Calculated properties

At the r²SCAN+rVV10 shifted to the HSE06 gap level, C12H12Cl2CuN4O10 in P-1 shows an onset of direct absorption at 1 per μm of 4.80 eV, a calculated onset above band gap of 0.61 eV, an onset of direct absorption at 10 per μm of 5.37 eV, a direct absorption at 589 nm of 0.00 per μm and an efficiency of an ideal solar cell 0.5 μm thick by direct absorption of 0.0 %.
At the r²SCAN+rVV10 shifted to the HSE06 gap level, C22H30N2O12 in P-1 shows an onset of direct absorption at 1 per μm of 3.88 eV, a calculated onset above band gap of 0.02 eV, an onset of direct absorption at 10 per μm of 3.97 eV, a direct absorption at 589 nm of 0.00 per μm and an efficiency of an ideal solar cell 0.5 μm thick by direct absorption of 0.1 %.
At the r²SCAN+U shifted to the HSE06 gap level, LaCoAsO6 in C2 shows an onset of direct absorption at 1 per μm of 2.96 eV, a calculated onset above band gap of 0.08 eV, an onset of direct absorption at 10 per μm of 3.57 eV, a direct absorption at 589 nm of 0.00 per μm and an efficiency of an ideal solar cell 0.5 μm thick by direct absorption of 5.0 %.
According to r²SCAN+rVV10 shifted to the HSE06 gap, C8H12CdCl2N6O6 in P-1 has an onset of direct absorption at 1 per μm of 4.05 eV, a calculated onset above band gap of 0.04 eV, an onset of direct absorption at 10 per μm of 4.06 eV, a direct absorption at 589 nm of 0.00 per μm and an efficiency of an ideal solar cell 0.5 μm thick by direct absorption of 0.0 %.
According to r²SCAN shifted to the HSE06 gap, Ca4BiO(PO4)3 in P21/m has an onset of direct absorption at 1 per μm of 5.65 eV, a calculated onset above band gap of 0.34 eV, an onset of direct absorption at 10 per μm of 5.78 eV, a direct absorption at 589 nm of 0.00 per μm and an efficiency of an ideal solar cell 0.5 μm thick by direct absorption of 0.0 %.
At the r²SCAN+rVV10 shifted to the HSE06 gap level, C3H5BrN2O in P21/c shows an onset of direct absorption at 1 per μm of 5.35 eV, a calculated onset above band gap of 0.22 eV, an onset of direct absorption at 10 per μm of 5.65 eV, a direct absorption at 589 nm of 0.00 per μm and an efficiency of an ideal solar cell 0.5 μm thick by direct absorption of 0.0 %.
At the r²SCAN shifted to the HSE06 gap level, Sr2ZrO2S2 in I4/mmm shows an onset of direct absorption at 1 per μm of 3.50 eV, a calculated onset above band gap of 0.00 eV, an onset of direct absorption at 10 per μm of 3.95 eV, a direct absorption at 589 nm of 0.00 per μm and an efficiency of an ideal solar cell 0.5 μm thick by direct absorption of 1.2 %.
At the r²SCAN shifted to the HSE06 gap level, RbLiGd2S4 in Cmcm shows an onset of direct absorption at 1 per μm of 3.22 eV, a calculated onset above band gap of 0.40 eV, an onset of direct absorption at 10 per μm of 3.71 eV, a direct absorption at 589 nm of 0.00 per μm and an efficiency of an ideal solar cell 0.5 μm thick by direct absorption of 2.7 %.
At the r²SCAN+U+rVV10 shifted to the HSE06 gap level, FeBrCl in Cmc21 shows an onset of direct absorption at 1 per μm of 3.19 eV, a calculated onset above band gap of 0.15 eV, an onset of direct absorption at 10 per μm of 4.25 eV, a direct absorption at 589 nm of 0.00 per μm and an efficiency of an ideal solar cell 0.5 μm thick by direct absorption of 2.4 %.
At the r²SCAN+rVV10 shifted to the HSE06 gap level, C8H5F3N2 in P32 shows an onset of direct absorption at 1 per μm of 4.17 eV, a calculated onset above band gap of 0.00 eV, an onset of direct absorption at 10 per μm of 4.19 eV, a direct absorption at 589 nm of 0.00 per μm and an efficiency of an ideal solar cell 0.5 μm thick by direct absorption of 0.0 %.
At the r²SCAN+U shifted to the HSE06 gap level, Ca2NiF6 in P42/mnm shows an onset of direct absorption at 1 per μm of 8.06 eV, a calculated onset above band gap of 1.52 eV, an onset of direct absorption at 10 per μm of 8.45 eV, a direct absorption at 589 nm of 0.00 per μm and an efficiency of an ideal solar cell 0.5 μm thick by direct absorption of 0.0 %.
According to r²SCAN+U+rVV10 shifted to the HSE06 gap, Na2VBr4 in Cmmm has an onset of direct absorption at 1 per μm of 4.30 eV, a calculated onset above band gap of 0.38 eV, an onset of direct absorption at 10 per μm of 6.04 eV, a direct absorption at 589 nm of 0.00 per μm and an efficiency of an ideal solar cell 0.5 μm thick by direct absorption of 0.0 %.
According to r²SCAN+rVV10 shifted to the HSE06 gap, C9H7NS2 in P21/c has an onset of direct absorption at 1 per μm of 3.64 eV, a calculated onset above band gap of 0.00 eV, an onset of direct absorption at 10 per μm of 3.69 eV, a direct absorption at 589 nm of 0.00 per μm and an efficiency of an ideal solar cell 0.5 μm thick by direct absorption of 0.8 %.
According to r²SCAN shifted to the HSE06 gap, KLa(SO4)2·H2O in P3221 has an onset of direct absorption at 1 per μm of 7.67 eV, a calculated onset above band gap of 0.01 eV, an onset of direct absorption at 10 per μm of 7.76 eV, a direct absorption at 589 nm of 0.00 per μm and an efficiency of an ideal solar cell 0.5 μm thick by direct absorption of 0.0 %.
At the r²SCAN+rVV10 shifted to the HSE06 gap level, RhBrCl2 in C2/m shows an onset of direct absorption at 1 per μm of 2.96 eV, a calculated onset above band gap of 0.28 eV, an onset of direct absorption at 10 per μm of 3.08 eV, a direct absorption at 589 nm of 0.00 per μm and an efficiency of an ideal solar cell 0.5 μm thick by direct absorption of 4.7 %.
According to r²SCAN shifted to the HSE06 gap, La2ZnTi3O10 in I-4m2 has an onset of direct absorption at 1 per μm of 4.07 eV, a calculated onset above band gap of 0.40 eV, an onset of direct absorption at 10 per μm of 4.73 eV, a direct absorption at 589 nm of 0.00 per μm and an efficiency of an ideal solar cell 0.5 μm thick by direct absorption of 0.1 %.
According to r²SCAN shifted to the HSE06 gap, Sr2SnO(PO4)2 in C2/c has an onset of direct absorption at 1 per μm of 6.04 eV, a calculated onset above band gap of 0.48 eV, an onset of direct absorption at 10 per μm of 6.88 eV, a direct absorption at 589 nm of 0.00 per μm and an efficiency of an ideal solar cell 0.5 μm thick by direct absorption of 0.0 %.
According to r²SCAN+rVV10 shifted to the HSE06 gap, BaBe2SnCl8 in R-3 has an onset of direct absorption at 1 per μm of 4.85 eV, a calculated onset above band gap of 0.07 eV, an onset of direct absorption at 10 per μm of 4.87 eV, a direct absorption at 589 nm of 0.00 per μm and an efficiency of an ideal solar cell 0.5 μm thick by direct absorption of 0.0 %.
According to r²SCAN shifted to the HSE06 gap, K2Pb(OH)6 in R-3 has an onset of direct absorption at 1 per μm of 4.19 eV, a calculated onset above band gap of 0.39 eV, an onset of direct absorption at 10 per μm of 4.99 eV, a direct absorption at 589 nm of 0.00 per μm and an efficiency of an ideal solar cell 0.5 μm thick by direct absorption of 0.0 %.
According to r²SCAN+U shifted to the HSE06 gap, TlMnScF6 in P312 has an onset of direct absorption at 1 per μm of 5.82 eV, a calculated onset above band gap of 0.40 eV, an onset of direct absorption at 10 per μm of 6.98 eV, a direct absorption at 589 nm of 0.00 per μm and an efficiency of an ideal solar cell 0.5 μm thick by direct absorption of 0.0 %.
At the r²SCAN+rVV10 shifted to the HSE06 gap level, ordered BeBr0.5Cl1.5 in Cm shows an onset of direct absorption at 1 per μm of 7.65 eV, a calculated onset above band gap of 0.31 eV, an onset of direct absorption at 10 per μm of 8.09 eV, a direct absorption at 589 nm of 0.00 per μm and an efficiency of an ideal solar cell 0.5 μm thick by direct absorption of 0.0 %.
According to r²SCAN+U shifted to the HSE06 gap, BaMn2O3 in Immm has an onset of direct absorption at 1 per μm of 3.35 eV, a calculated onset above band gap of 0.67 eV, an onset of direct absorption at 10 per μm of 4.59 eV, a direct absorption at 589 nm of 0.00 per μm and an efficiency of an ideal solar cell 0.5 μm thick by direct absorption of 1.8 %.
At the r²SCAN shifted to the HSE06 gap + spin-orbit coupling level, KPbScBr6 in P-31c shows an onset of direct absorption at 1 per μm of 4.12 eV, a calculated onset above band gap of 0.00 eV, an onset of direct absorption at 10 per μm of 4.12 eV, a direct absorption at 589 nm of 0.00 per μm and an efficiency of an ideal solar cell 0.5 μm thick by direct absorption of 0.0 %.
At the r²SCAN shifted to the HSE06 gap level, AuSbO4 in C2/c shows an onset of direct absorption at 1 per μm of 3.83 eV, a calculated onset above band gap of 0.08 eV, an onset of direct absorption at 10 per μm of 3.90 eV, a direct absorption at 589 nm of 0.00 per μm and an efficiency of an ideal solar cell 0.5 μm thick by direct absorption of 0.2 %.
According to r²SCAN+U+rVV10 shifted to the HSE06 gap, LiCoBr3 in Ama2 has an onset of direct absorption at 1 per μm of 4.06 eV, a calculated onset above band gap of 0.15 eV, an onset of direct absorption at 10 per μm of 4.36 eV, a direct absorption at 589 nm of 0.00 per μm and an efficiency of an ideal solar cell 0.5 μm thick by direct absorption of 0.0 %.
According to r²SCAN shifted to the HSE06 gap, CaC2 in I4/mmm has an onset of direct absorption at 1 per μm of 3.84 eV, a calculated onset above band gap of 1.23 eV, an onset of direct absorption at 10 per μm of 4.36 eV, a direct absorption at 589 nm of 0.00 per μm and an efficiency of an ideal solar cell 0.5 μm thick by direct absorption of 0.1 %.
At the r²SCAN+rVV10 shifted to the HSE06 gap level, C20H20Cl2CoN4O10 in P-1 shows an onset of direct absorption at 1 per μm of 3.53 eV, a calculated onset above band gap of 0.03 eV, an onset of direct absorption at 10 per μm of 5.28 eV, a direct absorption at 589 nm of 0.00 per μm and an efficiency of an ideal solar cell 0.5 μm thick by direct absorption of 1.1 %.
At the r²SCAN shifted to the HSE06 gap level, K5SbO4F2 in Amm2 shows an onset of direct absorption at 1 per μm of 5.10 eV, a calculated onset above band gap of 0.27 eV, an onset of direct absorption at 10 per μm of 5.44 eV, a direct absorption at 589 nm of 0.00 per μm and an efficiency of an ideal solar cell 0.5 μm thick by direct absorption of 0.0 %.
At the r²SCAN+rVV10 shifted to the HSE06 gap level, C9H6O4Zn in P21/c shows an onset of direct absorption at 1 per μm of 4.28 eV, a calculated onset above band gap of 0.29 eV, an onset of direct absorption at 10 per μm of 4.34 eV, a direct absorption at 589 nm of 0.00 per μm and an efficiency of an ideal solar cell 0.5 μm thick by direct absorption of 0.0 %.
At the r²SCAN shifted to the HSE06 gap level, KSc3Cr2O8(OH)6 in R-3m shows an onset of direct absorption at 1 per μm of 4.23 eV, a calculated onset above band gap of 0.02 eV, an onset of direct absorption at 10 per μm of 4.28 eV, a direct absorption at 589 nm of 0.00 per μm and an efficiency of an ideal solar cell 0.5 μm thick by direct absorption of 0.0 %.
At the r²SCAN+rVV10 shifted to the HSE06 gap level, C16H32In2N4 in P-1 shows an onset of direct absorption at 1 per μm of 5.27 eV, a calculated onset above band gap of 0.14 eV, an onset of direct absorption at 10 per μm of 5.41 eV, a direct absorption at 589 nm of 0.00 per μm and an efficiency of an ideal solar cell 0.5 μm thick by direct absorption of 0.0 %.
At the r²SCAN+rVV10 shifted to the HSE06 gap level, Rb3CePr2S6 in C2/m (remark: 4f levels left out) shows an onset of direct absorption at 1 per μm of 3.14 eV, a calculated onset above band gap of 0.26 eV, an onset of direct absorption at 10 per μm of 5.26 eV, a direct absorption at 589 nm of 0.00 per μm and an efficiency of an ideal solar cell 0.5 μm thick by direct absorption of 2.9 %.